Calculated properties

Crystal & Symmetry & Case & Functional & Remark & Result \\
\hline
interstitial carbon near the 4H-SiC(0001)/Al$_{2}$O$_{3}$ interface & - & depth 5.4 Å into 4H-SiC measured from interface 2, the (000$\bar{1}$) C face of 4H-SiC facing Al$_{2}$O$_{3}$, 1 C and 2 Si bonding partners at charge +2, 4 Si at charge -2 & HSE06 & one site in one model; shallow levels aren't counted; the defect moves or rebonds away from this site; its depth differs with its charge & favoured charge state with the Fermi energy at the 4H-SiC VBM 2 e; stable defect charge in the n-type limit (E$_{F}$ = E$_{CBM}$) of 4H-SiC -2 e \\
gallium zinc oxide (amorphous, 2 Ga per 1 Zn) & - & Zn atom (bonded to 4 O; 3.96 Å from the defect) at an O vacancy (charge 0; the missing O was bonded to 3 Ga; nearest metals Ga at 1.4 Å, Ga at 1.9 Å, Ga at 2.7 Å, Zn at 3.2 Å and Ga at 3.5 Å) & r²SCAN & not checked against measurements; a learned potential made the glass; with the core hole its sign may differ & initial-state Zn 1s core-level shift (CLS) from the mean Zn binding energy in the defect-free film -0.52 eV; ΔE$_{B}$(Zn 1s, initial state) with respect to the same site in the defect-free cell -0.31 eV \\
rhombohedral perovskite LAO & - & (Hf$_{\mathrm{Al}}$ + Ca$_{\mathrm{La}}$) complex, ground-state structure at each charge state q & HSE06 & rough, as the host's stress is far from linear; depends on the cell's size; not checked against measurements & relaxation volume in charge state 0 13.0 Å³; formation energy sensitivity to equibiaxial tensile strain in the (001) plane for the defect with charge 0, ∂E$_{form}$/∂ε -55 meV/%; dE_f/dε for uniaxial stress ∥ [100] (ε > 0 in tension, q = 0, min. over orientations) -89 meV/%; strain derivative of the defect formation energy for uniaxial stress along [100] (tensile strain positive), charge state 0, maximum over defect orientations 47 meV/% \\
indium zinc oxide (amorphous, 1 In per 5 Zn) & - & Zn atom (bonded to 4 O at 1.94 to 2.03 Å) (the highest in coupling of 3 such), defect-free quenched configuration #6 & r2SCAN with semicore states & such values missed their lab check; a learned potential made the glass & ⁶⁷Zn NMR quadrupolar coupling parameter C_Q 27.7 MHz \\
β-ZrF4(100) with one added ZrF4 unit & - & reaction Zr(N2H4)* + 4 F* → ZrF4(N2H4)(g) at the added Zr atom (originally bonded to 6 F), 1.54 nm² cell & RPBE//r2SCAN+rVV10 & not checked against measurements & E$_{des}$(etch product) 0.13 eV \\
gallium zinc oxide (amorphous, 1 Ga per 2 Zn) & - & O atom (bonded to 3 Zn; 2.99 Å from the defect) at interstitial H (charge +1; as a hydroxyl; nearest metals Zn at 2.3 Å, Zn at 2.4 Å, Ga at 2.6 Å, Zn at 2.7 Å and Zn at 3.1 Å) & r²SCAN & such values missed their lab check; a learned potential made the glass; includes a lasting rearrangement of the glass; the sign means little, as η is near 1 & electric quadrupole coupling constant C_Q of the O-17 nucleus 4.74 MHz; quadrupolar asymmetry parameter η$_{Q}$ 0.96 \\
Ru(0001) with one fcc-bound H atom per top-layer Ru atom & - & Ga atom (in a molecule with no bond to the surface; bonded to 3 C) of intact adsorbed GaEt3, surface coverage 0.99 nm⁻² & r2SCAN ΔSCF on r2SCAN+rVV10 geometries & not checked against measurements; a charge-transfer final state, so the main line may lie higher & ΔBE Ga 2p3/2 + φ (ref. Ga bonded to 3 C in gaseous GaEt3, φ of the adsorbate-free surface) -1.55 eV; final-state (screening) part of the Ga 2p3/2 shift (relative to Ga bonded to 3 C in gaseous GaEt3, after adding the adsorbate-free surface's work function) -1.61 eV \\
tetragonal BaTiO$_{3}$(001) thin film (space group P4mm) with aluminum (001) top and bottom electrodes shorted together & - & 16 cation planes thick, ending in TiO2 below and BaO above, fcc Al strained to fit the film, started as one domain, polarized toward the top interface, polarity named as it started, planes counted from the interface that the polarization points away from & r2SCAN+rVV10 & not checked against measurements; the film split into two opposed domains, so its polarization and field are only means; an electrode reconstructed & plane-resolved DOS at E = E$_{F}$ in cation plane no. 13 0.67 per eV per cation; plane-resolved DOS at E = E$_{F}$ in cation plane no. 14 0.0079 per eV per cation; plane-resolved DOS at E = E$_{F}$ in cation plane no. 15 0.63 per eV per cation; plane-resolved DOS at E = E$_{F}$ in cation plane no. 16 0.018 per eV per cation \\
amorphous In-Zn oxide (In:Zn = 1:1) & - & O atom (bonded to 1 In and 3 Zn; 2.55 Å from the defect) at interstitial H (charge -1; as H on metal; nearest metals In at 1.9 Å, Zn at 2.0 Å, In at 2.2 Å, In at 3.0 Å and In at 3.4 Å) & r²SCAN & not checked against measurements; a learned potential made the glass; usually not the lowest form at this charge; includes a lasting rearrangement of the glass; without the cell's charged background, about 0.2 eV higher per unit of positive charge; with the core hole its sign may differ & initial-state O 1s core-level shift (CLS) from the mean O binding energy in the defect-free film -0.20 eV; ΔE$_{B}$(O 1s, initial state) with respect to the same site in the defect-free cell -0.26 eV \\
indium gallium oxide (amorphous, 1 In per 2 Ga) & - & O atom (bonded to 3 In and 1 Ga; 3.45 Å from the defect) at interstitial H (charge -1; as a hydroxyl; nearest metals In at 2.5 Å, In at 2.5 Å, In at 2.5 Å, Ga at 2.9 Å and Ga at 3.1 Å) & HSE06 on r2SCAN geometries & such values missed their lab check; a learned potential made the glass; metals trap two of the electrons, and in HSE06 such forms are almost never as stable as charge +1; includes a lasting rearrangement of the glass; the sign means little, as η is near 1 & electric quadrupole coupling constant C_Q of the O-17 nucleus -2.63 MHz \\
SiOₓ glass (x = 1.75, simulated as Si$_{40}$O$_{70}$) & - & reaction Si-O + H2 → Si-H + H-O of one molecule with one Si-O bond, attack at the Si of one SiO4 unit, 1.61 Å bond taken as typical, leaving O shared by 2 Si with a bridging angle of 123° & r2SCAN+rVV10 & this method missed its lab check on reaction energies; the glass is a bond-switching model & reaction free energy (25 °C, 1 bar of each gas) 2.51 eV; reaction free energy (400 °C, 1 bar of each gas) 2.97 eV; reaction free energy (900 °C, 1 bar of each gas) 3.58 eV \\
thermal ALD of Ni2Al3 on Al-terminated Ni2Al3(10-11) from Ni(dmap)2, then Al(C2H5)3 & - & doses: 10 Pa for 2 s then 100 Pa for 10 s, with 5 s purges, dmap: 1-dimethylamino-2-propoxide & a mean-field microkinetic model on rev-vdW-DF2 (worse than guessing on published processes) & this model missed its lab check; growth from the precursor alone may be false; the precursor already loosens a ligand as it lands; the model has no sink for the precursor's carbon, so any that stays limits growth; saturation is unsure, as dense layers rebuild the surface; self-limited growth, off the film's composition, with solid C favoured & net areal density of Al atoms added per cycle at 100 °C 0.34 atoms/nm²; net areal density of Ni atoms added per cycle at 100 °C 0.57 atoms/nm² \\
3C-SiC (F-43m) with Be on 3.12% of the Si sites (1.5×10²¹ cm⁻³) & - & periodic array of neutral dopants, at the undoped r2SCAN lattice, site symmetry 3m, no spin-orbit coupling & r²SCAN & not checked against measurements; another form is close in energy, and other methods may prefer it; its carriers are neither clearly free nor bound & spin-down (minority) shift on doping of the lowest branch of the split conduction band edge 0.096 eV; spectral weight (SW) of the lowest-energy minority-spin level arising from CBM splitting 33 %; doping-induced conduction-band-edge shift ΔE$_{c}$ for the second-lowest split component (minority spin) 0.179 eV; spectral weight of the second-lowest CBM-derived level (minority spin) 66 % \\
Cl transfer to the surface (Ta(CH$_{3}$)$_{3}$Cl$_{2}$* → Ta(CH$_{3}$)$_{3}$Cl* + Cl*) on the Al-terminated Al$_{3}$Ta(110) slab with a preadsorbed Ta layer of 17.9 atoms nm⁻² & - & 1.4 nm² of surface per periodic cell & harmonic transition-state theory on RPBE//rev-vdW-DF2 & it may split as it lands; may be too fast, as any rise to the separated fragments isn't counted & base-10 logarithm of the forward reaction rate constant in s⁻¹ at 200 °C 10.9; base-10 logarithm of the forward reaction rate constant in s⁻¹ at 300 °C 11.2; base-10 logarithm of the forward reaction rate constant in s⁻¹ at 400 °C 11.4 \\
a-InGaZnO (In:Ga:Zn = 4:2:3) & - & O atom (bonded to 1 In and 3 Zn; 3.33 Å from the defect) at an O vacancy holding one H (charge -1; as H on metal; the missing O was bonded to 1 In, 1 Ga and 1 Zn; nearest metals Ga at 1.8 Å, Zn at 2.5 Å, In at 2.6 Å, Zn at 3.0 Å and In at 3.5 Å) & r²SCAN & not checked against measurements; a learned potential made the glass; it may ionize in a larger cell; metals trap two of the electrons, and in HSE06 such forms are almost never as stable as charge +1; without the cell's charged background, about 0.2 eV higher per unit of positive charge; with the core hole its sign may differ & initial-state O 1s core-level shift (CLS) from the mean O binding energy in the defect-free film -0.23 eV; ΔE$_{B}$(O 1s, initial state) with respect to the same site in the defect-free cell 0.04 eV \\
N vacancy close to the Si(001)/Si$_{2}$N$_{2}$O interface & - & distance from interface 1 into the Si: 0.2 Å & r²SCAN & one site in one model; the same calculation in HSE06 missed its lab check & E$_{t}$ − E$_{v}$ (0/-1), Si 0.53 eV \\
bare monoclinic WO3(001) & - & ordered monolayer of C6H6O (R-OH → RO* + H*, R = phenyl, H* on a surface anion) & r2SCAN+rVV10 on rev-vdW-DF2 geometries & this kind of calculation missed its lab check; at one density or more, protons moved, so the layer isn't quite the equation's product & surface coverage giving the lowest energy per molecule, out of 1.84 and 3.69 3.69 molecules/nm² \\
isolated Ag adatom at the B-type step (triangular microfacet) on Pd(111) & - & - & transition-state theory on r2SCAN+rVV10 with PBEsol's prefactor & this method missed its lab check on barriers; the slab's magnetism may be an artefact & Γ$_{hop}$ per path for step descent at 25 °C 1000 s⁻¹; Γ$_{hop}$ per path for step descent at 100 °C 71000 s⁻¹; Γ$_{hop}$ per path for step descent at 250 °C 8.9e+06 s⁻¹; Γ$_{hop}$ per path for step descent at 400 °C 1.3e+08 s⁻¹ \\
Pca2_1 HfO$_{2}$ (100) slab in vacuum (6 cation layers) & - & clean 1×2 slab, polar direction c, 1 V_O and 1 substitutional Be on Hf sites per 51 Å² cell, dopants in cation layer 1 (surface) & r2SCAN+rVV10 & this method missed its lab check; the doped film is only metastable; the doped film is only metastable with the dopants in the middle; includes a rearrangement of a face with the dopants in the middle & segregation energy of Be from the film's middle, negative if favorable -2.024 eV per Be \\
ZnTe (zinc telluride) & - & Sr$_{\mathrm{Zn}}$ & HSE06 & - & nearest-neighbor Sr-Te distance (charge state +2) 3.26 Å; displacement of Sr from the lattice site in charge state +2 1.35 Å; nearest-neighbor Sr-Te distance (charge state 0) 2.99 Å; displacement of Sr from the lattice site in charge state 0 1.75 Å \\
gas-phase dissociative electron attachment e⁻ + PdCl2(tmeda) → PdCl2⁻ + tmeda & - & tmeda: tetramethylethylenediamine & r2SCAN-D4//ωB97X-D3(BJ) & not checked against measurements & thermochemical reaction threshold ΔE(0 K) -0.54 eV \\
monoclinic HfO2 & P21/c & Sc on Hf's site next to Zr on Hf's site, charge 0, spin 1/2, about C1 symmetry, nucleus: Hf with 7 O at 2.03 to 2.21 Å, 2.14 Å from the atom with the most spin & r2SCAN on HSE06 geometries & - & Voronoi spin population of the atom -0.014 electrons \\
α-quartz germania & - & Ni$_{\mathrm{i}}$ & r2SCAN with HSE06 band edges & a lower state may be missing; less sure for a partly filled d or f shell; an unsure finite-size correction; the host's gap may be too narrow & (+1/+2) double donor level above the valence band 3.03 eV; (+1/+2) double donor level below the conduction band 2.45 eV \\
diamond (carbon) & - & (S$_{\mathrm{C}}$ + O$_{\mathrm{C}}$) complex, charge +1, spin 1/2, about Cs symmetry, nucleus: C with 4 C at 1.48 to 1.55 Å, 1.48 Å from the atom with the most spin, mean of 2 alike & r2SCAN on HSE06 geometries & - & Voronoi spin population of the atom -0.005 electrons \\
amorphous Ta$_{2}$O$_{5}$ layer between (001)-oriented TiN electrodes with an additional 5.2 oxygen atoms per square nanometre & - & N atom (bonded to 4 Ti at 2.08 to 2.17 Å and 1 Al at 2.09 Å; bonded to the added Al; in the electrode's outer plane) at Al on Ti's site (0.3 Å outside the electrode's outer plane) in a stack & PBEsol ΔSCF on r2SCAN geometries & atoms' shifts narrowly missed their lab check; one small model of the interface & N 1s core-level shift (CLS) referenced to the same atom in the defect-free cell -0.17 eV; initial-state N 1s binding energy shift relative to the same atom in the defect-free structure -0.22 eV; final-state (screening) contribution to the N 1s binding energy shift relative to the same atom in the defect-free structure 0.05 eV \\
Pca2₁ HfO$_{2}$ with Y on 12.5% and W on 6.25% of the cation sites & - & zero external stress, one Hf$_{26}$Y$_{4}$W$_{2}$O$_{64}$ SQS supercell, one domain, index 1 for the long axis and 3 for the polar axis, pointing along P relative to fluorite & PBEsol & not checked against measurements & elastic tensor component C$_{44}$ 83 GPa; elastic tensor component C$_{55}$ 76 GPa; elastic tensor component C$_{66}$ 112 GPa \\
gallium zinc oxide (amorphous, 5 Ga per 1 Zn) & - & Zn atom (bonded to 4 O; 3.64 Å from the defect) at an O vacancy (charge 0; the missing O was bonded to 2 Ga and 1 Zn; nearest metals Ga at 1.2 Å, Ga at 1.6 Å, Zn at 2.5 Å, Ga at 3.1 Å and Ga at 3.3 Å) & LAK on r2SCAN geometries & such values missed their lab check; a learned potential made the glass & ⁶⁷Zn NMR quadrupolar coupling parameter C_Q -16.5 MHz \\
a-InGaZnO (In:Ga:Zn = 1:1:4) & - & Ga atom (with a share of the trapped electrons; neighbours O at 1.86, 1.88 and 2.05 Å; nearest metal Zn at 2.41 Å; 2.38 Å from the defect) at an O vacancy holding one H (charge -1; as H on metal; the missing O was bonded to 2 Ga and 2 Zn; nearest metals Zn at 1.3 Å, Ga at 1.9 Å, Ga at 2.4 Å, Zn at 2.5 Å and Zn at 2.9 Å) & HSE06 on r2SCAN geometries & such values missed their lab check; a learned potential made the glass; metals trap two of the electrons, and in HSE06 such forms are almost never as stable as charge +1 & C_Q (e²qQ/h) of ⁷¹Ga -31.0 MHz; quadrupolar asymmetry parameter η$_{Q}$ 0.70 \\
transition state 1 in the aqueous-phase Hf–O scission of the HfO$_{2}$ model cluster Hf(OH)F$_{2}$-OHf(OH)$_{3}$ by HF & - & 3 further explicit waters, etchant at 1 mol/L, a path on which the metal first binds the new group; at this point: Hf-F forms and H transfer & ωB97M-V/SMD//B3LYP-D4 & - & Wiberg bond index (WBI) for the Hf-O bond to the departing group 0.47; IAO-derived charge of the hafnium center 1.88 e; IAO charge on the leaving O -0.82 e; Hf-F Wiberg bond order (forming bond) 0.04 \\
amorphous organosilica (SiCOH) with a quarter of its siloxane linkages replaced by Si-CH$_{2}$-Si (represented by Si$_{32}$C$_{16}$O$_{48}$H$_{32}$) & - & reaction Si-O + CH3OH → Si-OCH3 + H-O of one molecule with one Si-O bond, reactant geometry with the molecule by one typical bond, r(Si–O) = 1.62 Å, θ(Si–O–Si) = 128°, CN(attacked Si) = 4 O, CN(leaving O) = 2 Si & r2SCAN+rVV10 & the glass is a bond-switching model & Bader charge on Si at the site of attack 3.27 e; net Bader charge on the departing O -1.64 e; q$_{Bader}$(O of the molecule) -1.19 e; Bader effective charge of the H atom that undergoes transfer 0.62 e \\
w-Al$_{0.75}$Sc$_{0.25}$N with 6.25% O on the anion sublattice and 2.08% compensating vacancies on the cation sublattice & - & (0001) film biaxially strained by +1%, one Al$_{35}$Sc$_{12}$N$_{45}$O$_{3}$ SQS, P reversal in 48 f.u., lowest path found, path unconstrained & LDA & not checked against measurements & energy barrier to polarisation reversal, ΔE$_{b}$ 62.1 meV per formula unit \\
OsAl & Pm-3m & Sc migration by the vacancy mechanism, starting from Sc on Os's site and a vacancy of Os, whose lowest pair has Sc moved to Al's site, rich limits set by the pure elements or spontaneous vacancies, ignoring other compounds & RPBE on r2SCAN geometries & the same calculation in r2SCAN missed its lab check; an upper bound; diffusion in real samples may be far faster & diffusion activation energy at the equilibrium vacancy concentration under Os-rich conditions 3.78 eV; diffusion activation energy at the equilibrium vacancy concentration under Al-rich conditions 3.06 eV \\